Relaxed structures from a DFT study of a free-standing (010) film of 6 cation layers cut from antipolar orthorhombic (Pbca) HfO2; indexed on a 10.0 × 5.2 × 5.0 Å cell, at +3% biaxial strain, bare

They can include metastable forms, forms that only their symmetry keeps from distorting, and reference structures, such as a clean host or a free molecule. Many lattices were held, and may come from another functional. Learned potentials proposed many of the starting structures, and made any amorphous part.

A film (24 Hf and 48 O atoms), relaxed in r2SCAN+rVV10:
72
Lattice="5.1928 0 0 0 10.2757 0 0 0 28.4" pbc="T T F"
O 2.748 2.658 6.994
O 5.113 4.978 6.979
O 5.038 7.795 6.994
O 2.676 10.117 6.979
Hf 3.919 3.842 8.023
Hf 3.868 8.98 8.023
Hf 1.871 1.274 8.097
Hf 0.724 6.412 8.097
O 0.242 2.578 8.844
O 2.352 7.716 8.844
O 2.412 5.106 8.861
O 0.183 10.243 8.861
O 2.853 0.021 9.52
O 4.935 5.159 9.52
O 2.801 2.557 9.559
O 4.986 7.695 9.559
Hf 4.309 1.288 10.363
Hf 1.295 3.849 10.352
Hf 3.479 6.425 10.363
Hf 1.3 8.987 10.352
O 0.828 0.543 11.308
O 1.767 5.681 11.308
O 4.844 3.077 11.358
O 2.944 8.215 11.358
O 2.218 3.11 12.048
O 0.377 8.248 12.048
O 3.43 0.586 12.087
O 4.358 5.724 12.087
Hf 1.681 1.309 13.04
Hf 3.901 3.867 13.028
Hf 0.915 6.447 13.04
Hf 3.887 9.005 13.028
O 0.234 2.597 13.95
O 2.361 7.735 13.95
O 0.164 0.006 13.991
O 2.431 5.143 13.991
O 2.761 0.006 14.409
O 5.028 5.143 14.409
O 2.831 2.597 14.451
O 4.957 7.735 14.451
Hf 4.277 1.309 15.36
Hf 1.305 3.867 15.372
Hf 3.511 6.447 15.36
Hf 1.291 9.005 15.373
O 0.834 0.586 16.313
O 1.762 5.724 16.313
O 4.815 3.11 16.352
O 2.973 8.248 16.352
O 2.248 3.077 17.042
O 0.348 8.215 17.042
O 3.425 0.543 17.092
O 4.364 5.681 17.092
Hf 1.713 1.288 18.037
Hf 3.892 3.849 18.048
Hf 0.883 6.426 18.037
Hf 3.897 8.987 18.048
O 0.206 2.558 18.841
O 2.39 7.696 18.841
O 0.257 0.021 18.88
O 2.339 5.159 18.88
O 5.009 5.106 19.539
O 2.78 10.244 19.539
O 2.84 2.579 19.556
O 4.949 7.717 19.556
Hf 4.468 1.274 20.303
Hf 3.321 6.412 20.303
Hf 1.324 3.843 20.377
Hf 1.272 8.981 20.377
O 0.153 2.658 21.406
O 2.517 4.978 21.421
O 2.443 7.796 21.406
O 0.079 10.116 21.421
